DFT results

1. Co2PdSe4 (C2/m, no. 12): DFT-r2SCAN bulk elastic modulus 91 GPa
2. NbRh (Pmma, no. 51): DFT-r2SCAN a 13.66 angstrom, lattice parameter b 2.848 angstrom, unit-cell parameter c 4.823 angstrom
3. In5GaN6 (Cm, no. 8): HISS calculated largest eigenvalue gap in the neighborhood of the Fermi level 1.590 eV, calculated HOMO-LUMO gap 1.590 eV
4. MgBeHg8S4Se6 (C2, no. 5): r²SCAN50 (remark: doubtful: it includes the strain energy of another functional's geometry) mixing enthalpy with respect to Imm2 MgHg4S2Se3 and Imm2 BeHg4S2Se3 -8.954 meV atom⁻¹